Crystal	Symmetry	System	Method	Remark	Result
Ag(111) (clean surface)	-	ordered monolayer of the thiol C2H6S (R-SH → RS* + ½ H2, R = ethyl)	r2SCAN+rVV10 on rev-vdW-DF2 geometries	this kind of calculation missed its lab check; without the metal adatoms that real thiolates bind	SAM packing density with the lowest energy per adsorbate (3.97 vs 4.63 vs 5.56) 4.63 molecules/nm²
(0001) facet of hexagonal wurtzite ZnO hydroxylated to 5.6 bridging OH sites per nm²	-	loss peak (mostly the O-H stretch of OH bonded to three Zn) in the infrared difference spectrum (after less before, reacting groups only, field normal to the surface, 20 cm-1 line width) of the step O-H* + MoO2Cl2 → O-MoO2Cl* + HCl, 1.1 nm² per periodic cell	r2SCAN+rVV10	such values missed their lab check in r2SCAN+rVV10; the slab has an unscreened polarization field; the product may have lower forms	band position (harmonic approximation) 3804 cm^-1
Bi segregant at the O-terminated Cu(111)/SiO2(0001) coincidence interface (SiO2 as α-quartz)	-	energetically preferred site, 0.66 nm² of interface per solute atom, 4:1 surface cells matched at 0°, mismatch strain of 2.8% and 2.8% taken up by SiO2	r²SCAN	an idealized interface, with no sites tried inside the SiO2	distance from the Bi solute to the nearest O atom 2.43 angstrom; distance from the Bi solute to the nearest Cu atom 2.62 angstrom; distance from the Bi solute to the nearest Si atom 3.28 angstrom; Q_Bader(Bi solute) 0.58 e; Voronoi cell volume of the Bi solute 15.4 Å^3
bare NiAl (110) substrate	-	Si atom (bonded to 2 N and 2 C) of intact adsorbed SiMe2(NMe2)2, at a coverage of 1.08/nm²	PBEsol ΔSCF on r2SCAN+rVV10 geometries	not checked against measurements; the hole is probably overscreened in this small cell	core-level Si 2p3/2 binding-energy shift (relative to Si bonded to 2 N and 2 C in gaseous SiMe2(NMe2)2, after adding the adsorbate-free surface's work function) 1.04 eV
single N-for-O substitution in an amorphous oxide with cation composition In:Ga:Zn = 1:4:1	-	at an O site with original bond lengths of 1.82 and 1.83 Å (Ga–O) and 2.02 Å (Zn–O)	HISS	a learned potential made the glass; not checked against measurements, and a related check on crystals missed; a single hole may be bound too weakly; one site in one model; includes a lasting rearrangement of the glass	(+/0) CTL below the CBM 1.82 eV; (+/0) CTL above the VBM 2.11 eV
Al3Pd2	No. 164	off-stoichiometric, +0.2 at.% Pd	r2SCAN + transition-state theory with r2SCAN vibrations	this method missed its lab check on diffusion in compounds; a lower path may exist	local Arrhenius slope −kB ∂ln D/∂(1/T) at 300 °C for net-transport, non-tracer D of Al within the basal plane 2.07 eV; base-10 logarithm of the in-plane (basal) diffusion coefficient of Al for net transport rather than tracer motion, in cm²/s, at 100 °C -26.7; base-10 logarithm of the in-plane (basal) diffusion coefficient of Al for net transport rather than tracer motion, in cm²/s, at 300 °C -16.9; base-10 logarithm of the in-plane (basal) diffusion coefficient of Al for net transport rather than tracer motion, in cm²/s, at 400 °C -14.2; D0 of Al for net transport (not tracer), ⟂ c 20 cm²/s; ΔV* for Al diffusion ⊥ c (net transport, not tracer) -0.87 atomic volumes
amorphous InGaZnO4 of low density (5.24 g/cm³)	-	O atom (bonded to 1 Ga and 2 Zn; 3.04 Å from the defect) at interstitial H (charge -1; as H on metal; nearest metals Zn at 1.6 Å, Zn at 1.7 Å, Ga at 3.0 Å, In at 3.1 Å and Zn at 3.1 Å)	HSE06 on r2SCAN geometries	such values missed their lab check; a learned potential made the glass; usually not the lowest form at this charge; includes a lasting rearrangement of the glass; the sign means little, as η is near 1	electric quadrupole coupling constant C_Q of the O-17 nucleus 4.78 MHz
otherwise H-passivated (110) surface of Ge	-	band of the bend of GeH bonded to three Ge (4 modes per cell) at the reacting site after the step SiH4(g) → SiH3* + H* (at two bonded surface atoms (bare Ge and bare Ge)), 1.4 nm² per periodic cell	r2SCAN+rVV10	the product may have lower forms	intensity-weighted ⟨ν̃_harm⟩ 576 cm^-1; harmonic wavenumber with deuterium substituted for hydrogen 413 cm^-1
TiC	Fm-3m	randomly placed O atoms on C sites, 12.0 per 100 lattice sites, or 24% of the C sites	LDA on PBEsol geometries	-	density of states at the Fermi level 0.33 states/(eV atom)
monoclinic (P21/c) Hf0.5Zr0.5O2 with Nd on 12.5% of the cation sites and compensating vacancies on 3.12% of the O sites	-	stress-free, one quasi-random Hf14Zr14Nd4O62 cell	r2SCAN+rVV10	not checked against measurements	K_VRH 177 GPa; GH 85 GPa
substitutional F on the N site in the TiN(111)/orthorhombic Hf0.5Zr0.5O2/TiN(111) stack with 5.6 extra O atoms per nm²	-	N = 6.3×10¹³ cm⁻², inside the electrode at 1.0 Å from interface 1, first shell of 6 Ti	LAK	one site in one model	fluorine Bader charge -0.90 e
gas-phase activation of H2O by Rh(acac)(CO) to give the oxidative-addition product RhH(acac)(OH)(CO)	-	acac: acetylacetonate	ωB97X-D3(BJ)	-	internuclear distance R(O-H) of the ruptured bond in the reaction product 2.62 angstrom; MBO(O···H) for the cleaved bond in the product 0.00; product Rh-O bond length (bond formed by the reaction) 1.94 angstrom; MBO of the newly formed Rh–O bond in the product 0.96; product Rh-H bond length (bond formed by the reaction) 1.49 angstrom; MBO of the newly formed Rh–H bond in the product 0.98
wurtzite-type ZnO with beryllium substituted on 8.33% of the cation sites	-	fully relaxed Zn44Be4O48 supercell, one special quasi-random structure	r2SCAN+rVV10	-	average Born effective charge of Zn perpendicular to the c axis 2.07 e; Z*33(Zn), mean, with axis 3 along c 2.12 e; average Born effective charge of Be perpendicular to the c axis 1.96 e; Z*33(Be), mean, with axis 3 along c 1.99 e; average Born effective charge of O perpendicular to the c axis -2.06 e; Z*33(O), mean, with axis 3 along c -2.11 e
OH-terminated amorphous Al2O3 (7.2 OH nm⁻²)	-	HfCl4 adsorbed on a full inhibitor layer of (dimethylamino)trimethylsilane (bound by SiMe3(NMe2) + H* → SiC3H9* + C2H7N; 2.7 per nm²), less one molecule per cell,, in-plane cell area 1.11 nm²	r2SCAN+rVV10	not checked against measurements; one patch of a glass that a learned potential made; the slab has a lower form	molecular ΔE_ads (negative for binding) -1.83 eV
fluorinated (110) surface of rutile TiO2 with 5.2 terminal and 5.2 bridging F atoms per nm²	-	surface O atom (bonded to 3 Ti; 3.1 Å below the surface's top heavy atom; one of 6 alike)	PBEsol ΔSCF on r2SCAN+rVV10 geometries	its lab check passed, but had no case like this; one of several forms of this termination; the surface is metastable, as it has a lower form	O 1s CEBE (vs. vacuum, calibrated to one measured line) 537.75 eV; O 1s CLS relative to the substrate component 0.71 eV
heavily tellurium-doped 3C-SiC (F-43m, doping concentration 3.0×10²¹ cm⁻³, 6.25% Si-site substitution)	-	periodically repeated neutral dopants, lattice constants fixed at the undoped r2SCAN values, no SOC	LAK on r2SCAN geometries	not checked against measurements	zone-folding-corrected Fermi velocity ratio vF(doped)/vF(undoped band) 0.96; unfolded spectral weight at the Fermi level 93 %; relative Te weight in the band's Fermi-surface states 23 %; host band weight on the substitution site before doping (at the Fermi surface) 5.0 %